Simulation summary

HfSi2 (hafnium disilicide) in Cmcm, stoichiometric composition
functional: r²SCAN + transition-state theory with r²SCAN vibrations
remark: this method missed its lab check on diffusion in compounds; a lower path may exist
activation energy for net-transport (non-tracer) diffusion of whole formula units along the b axis at 300 °C: 6.27 eV
common logarithm of the b-axis net-transport diffusivity (not the tracer value) of whole formula units in cm²/s at 100 °C: -83.5
common logarithm of the b-axis net-transport diffusivity (not the tracer value) of whole formula units in cm²/s at 300 °C: -54.0
common logarithm of the b-axis net-transport diffusivity (not the tracer value) of whole formula units in cm²/s at 400 °C: -45.8
b-axis D0 of the net-transport diffusivity of complete formula units, not tracer: 10 cm²/s
ΔV* of the net-transport diffusivity of whole formula units (not tracer), along b: 1.10 atomic volumes

formation of [Si(C2H3O2)(OH)3] and H2O from [Si(OH)4] and C2H4O2 in aqueous solution, ligand, in any protonation state: acetate
functional: ωB97M-V/SMD//B3LYP-D4 with 12 explicit outer waters plus a DLPNO-CCSD(T) correction found without them
remark: not checked against measurements, and ωB97M-V/SMD's mean absolute error on binding constants is 1.8 log units
log Keq at 25 °C: -2.8

gas-phase reaction SnH3(NCO) → SnH3 + NCO
functional: PBE0-D3(BJ)
remark: not checked against measurements
bond-breaking enthalpy at 298 K: 373.3 kJ mol⁻¹
ΔS(298 K, 1 bar) for the reaction: 142 J/(mol K)

TaN (tantalum mononitride) in P-6m2, Al randomly substituted for Ta, 5.9 defects per 100 lattice sites, i.e. 12% of the Ta sublattice
functional: DFT-PBEsol
N(EF): 0.27 states/(eV atom)

polar orthorhombic (Pca21) Hf0.5Zr0.5O2 with La on 6.25% of the cation sites and compensating vacancies on 1.56% of the O sites, stress-free, one quasi-random Hf15Zr15La2O63 cell, uniform polarization reversal with oxygen crossing the cation planes, through Pbcm
functional: r²SCAN+rVV10
remark: not checked against measurements
ΔEsw (switching barrier): 136.1 meV per formula unit
energy of the polarization-reversed state with respect to the starting state, for a fixed dopant arrangement: 5.7 meV per formula unit
spontaneous polarisation along c, taken as half the switched charge: 65.4 μC/cm2

TiSi2 (titanium disilicide) in Fddd, platinum dopant on a silicon site, rich limits from the elemental reference phases or the onset of spontaneous vacancy formation, neglecting secondary compound phases
functional: optB86b-vdW on r²SCAN geometries
remark: not checked against measurements
dissolution energy of Pt from bulk Pt (Ti-rich): -0.14 eV
dissolution energy of Pt from bulk Pt (Si-rich): 0.68 eV

Nb(CH3)2* → Nb(CH2)(CH3)* + H* on the Si-terminated NbSi2(10-12) surface
functional: rev-vdW-DF2
remark: this method puts whole depositions too far uphill; a bond is so stretched that an adsorbate may be little more than its pieces
ΔE of reaction with adsorbates at infinite separation: -0.23 eV

(Zn, Ti)-codoped w-GaN with Zn on 8.33% and Ti on 8.33% of cation sites, (0001) film, in-plane biaxial strain 0%, a single quasi-random Ga40Zn4Ti4N48 configuration
functional: DFT-PBEsol
remark: the same calculation in r2SCAN+rVV10 missed its lab check
basal-plane high-frequency permittivity ε∞,11, 3 ∥ c: 6.29
high-frequency dielectric constant parallel to the c axis: 6.67

amorphous Al2O3 with 7.2 OH groups/nm², surface Al atom (bonded to 5 O, and to O of the adsorbate; 1.9 Å below the adsorbate-free surface's top heavy atom) beside intact adsorbed tBuOH, surface coverage 0.90 nm⁻²
functional: HSE06 ΔSCF on r²SCAN+rVV10 geometries
remark: one small patch, and a learned potential made the glass; the surface is metastable, as it has a lower form; its calibration, in a metal, may not carry over
Al 2p3/2 BE (vs. E_vac of the adsorbate-free surface, one-point calibration to experiment): 79.96 eV

orthorhombic-phase (100) Hf0.5Zr0.5O2 on top of a-SiO2, Si atom (bonded to 4 O at 1.60 to 1.68 Å; 2.3 Å from the defect's centre; 2.9 Å into the amorphous SiO2 from the interface) at an O vacancy (charge +2; 4.6 Å into the amorphous SiO2 from the interface) in a stack
functional: HSE06 ΔSCF
remark: atoms' shifts narrowly missed their lab check; one small model of the interface; the alloy is an ordered stand-in; atoms move off their sites; the frozen core made Si's shifts 12% too large in test molecules
Si 2p chemical shift relative to the same atom in the absence of the defect: 0.53 eV

surface reaction OH* → H* + O* on the Si-terminated MnP-type RhSi(011) surface (axes b < a < c)
functional: rev-vdW-DF2
remark: this method missed its lab check
activation energy from the adsorbed reactant: 1.52 eV

amorphous Ga2O3, O atom (neighbours Ga at 1.89 Å (which has 4 O), Ga at 1.89 Å (4 O), Ga at 1.90 Å (3 O); 5.6 Å from the defect) at an O vacancy holding one H (charge 0; as H on metal; the missing O was bonded to 3 Ga; nearest metals Ga at 1.7 Å, Ga at 1.8 Å, Ga at 2.4 Å, Ga at 3.0 Å and Ga at 3.2 Å)
functional: DFT-r2SCAN
remark: not checked against measurements; a learned potential made the glass; this form is never the stable one in HSE06
isotropic hyperfine interaction constant of the ¹⁷O nucleus: -107 MHz
smallest-magnitude principal value of the ¹⁷O hyperfine tensor: -85.0 MHz
principal value of A(¹⁷O) with the second-largest magnitude: -85.0 MHz
¹⁷O hyperfine principal value (largest in magnitude): -152 MHz

gas-phase dissociative electron attachment e⁻ + Hf(NH2)(NMe2)3 → Hf(NMe2)3 + NH2⁻
functional: ωB97M-V//ωB97X-D3(BJ)
remark: not checked against measurements
0 K thermochemical threshold energy: 4.01 eV

dissociative electron attachment to gas-phase WOS2 yielding O⁻ and WS2
functional: B2GP-PLYP-D3(BJ)//ωB97X-D3(BJ)
remark: not checked against measurements; a ground state's spin is unsure
0 K thermochemical threshold energy: 5.41 eV

otherwise hydrogen-saturated 2×1 silicon (001) surface, gain peak (mostly the symmetric Si-H stretch of SiH2 bonded to Cl and Si) in the infrared difference spectrum (after less before, reacting groups only, field normal to the surface, 20 cm-1 line width) of the step SiH2Cl2(g) → SiH2Cl* + Cl* (at the two atoms of one dimer (bare Si and bare Si)), cell area 2.4 nm²
functional: r²SCAN+rVV10
remark: not checked against measurements; this method's intensities are noisy on Si and Ge, and weak ones by twofold or more; the product may have lower forms
integrated absorption intensity A gained per cell, as for one IR line of equal height: 5.1 km/mol

nickel at a Σ5 coincidence-site-lattice symmetric tilt boundary in fcc Rh, (310) plane and [001] tilt axis, 1.09 at/nm² of solute
functional: DFT-PBEsol
remark: the same calculation in r2SCAN missed its lab check
min. E_seg, E(most stable segregation site) − E(most stable site in bulk Rh): -0.22 eV

amorphous SiOCN containing 11 atomic percent hydrogen (modeled as Si40O40N18C10H14), reaction Si-C + NH3 → Si-NH2 + H-C of one molecule with one Si-C bond, at one 1.89 Å bond picked for a low transition state, with the attacked Si bonded to 2 O, 1 N and 1 C, and the leaving C to 2 H and 2 Si at angles of 101°, 111° and 118° to the bond, with the molecule beside it, before it reacts
functional: r²SCAN+rVV10
remark: the glass is a bond-switching model
internuclear distance r between the attacked silicon and the leaving carbon: 1.89 Å
distance from the molecule-derived N to the attacked Si site: 4.48 Å
distance between the attacking molecule's nitrogen and the transferring hydrogen: 1.02 Å
leaving C–transferred H separation: 2.98 Å

gas-phase dissociative ionization e⁻ + Ta(NEt)H3 → TaH3⁺ + NEt + 2 e⁻
functional: PBE0-D3(BJ)//ωB97X-D3(BJ)
remark: not checked against measurements
0 K thermochemical threshold energy: 14.20 eV

zinc-blende indium(III) arsenide, iridium dopant on an indium site
functional: DFT-HSE06
remark: spin-orbit coupling matters here, and is left out; a less sure level; less sure for a partly filled d or f shell; a charge may not be stable; this method missed its lab check
(+2/+1) defect level above the top of the valence band: 0.08 eV
(+2/+1) defect level below the bottom of the conduction band: 0.35 eV

hexagonal vanadium disilicide
functional: RPBE
cell parameter a: 4.5919 Å
lattice constant c: 6.4028 Å
lab value: a = 4.562 Å (hexagonal)

amorphous indium gallium zinc oxide with an atomic ratio of In:Ga:Zn = 1:3:2, O atom (neighbours Ga at 1.82 Å (which has 4 O), Ga at 1.83 Å (4 O), Zn at 2.06 Å (4 O); 3.9 Å from the defect) at an O vacancy (charge 0; the missing O was bonded to 1 In, 1 Ga and 1 Zn; nearest metals Zn at 1.7 Å, In at 2.0 Å, Ga at 2.6 Å, Zn at 3.2 Å and Ga at 3.6 Å), spectrum broadened by 1 eV, photon energies calibrated using the experimental ZnO peak
functional: LAK with a full core hole on r²SCAN geometries
remark: such values missed their lab check; a learned potential made the glass
leading-edge position of the O K-edge XAS at σ_abs = 0.25 Mb: 532.58 eV
intensity-weighted mean energy of the O K-edge absorption (528–548 eV): 538.62 eV
position of the 1st of 3 absorption peaks at the O K edge: 534.6 eV
O K-edge photoabsorption peak location (no. 2 of 3): 536.8 eV
energy of the 3rd of 3 peaks in the O K-edge XAS spectrum: 540.9 eV

amorphous In-Ga-Zn oxide (In:Ga:Zn = 4:1:1), In atom (bonded to 5 O; 3.93 Å from the defect) at interstitial H (charge -1; as H on metal; nearest metals Zn at 1.7 Å, In at 2.1 Å, Ga at 2.2 Å, In at 3.2 Å and In at 3.7 Å)
functional: LAK on r²SCAN geometries
remark: such values missed their lab check, which had only other elements; a learned potential made the glass; usually not the lowest form at this charge; includes a lasting rearrangement of the glass
indium-115 quadrupolar coupling C_Q: 224 MHz

YNiGe in Pnma, r2SCAN structure, axes b < a < c
functional: DFT-r2SCAN
G/A (ballistic) across (001): 0.375 ×10¹⁵ S/m²
G/A (ballistic) across (100): 0.412 ×10¹⁵ S/m²
G/A (ballistic) across (010): 0.590 ×10¹⁵ S/m²
G/A (ballistic) across (110): 0.544 ×10¹⁵ S/m²
G/A (ballistic) across (101): 0.400 ×10¹⁵ S/m²
G/A (ballistic) across (011): 0.553 ×10¹⁵ S/m²

PtAl in P213, freestanding (100) thin film (t = 0.49 nm), 4 atomic layers, both surfaces Al/Pt-terminated and cut 0.92 Å above the next Al/Pt plane, T = 300 K, transport along the higher-conductivity in-plane <100> direction
functional: PBEsol + non-self-consistent spin-orbit coupling on rescaled r²SCAN geometries
remark: not checked against measurements
ballistic electrical conductance per unit transverse length: 3.97 G₀/nm
ballistic Landauer conductance per cross-sectional area G/A: 0.632 ×10¹⁵ S/m²
Sharvin conductance per unit area relative to the bulk value: 3.20
relative conductivity σ/σ_bulk (constant-τ approximation, same τ for both): 3.66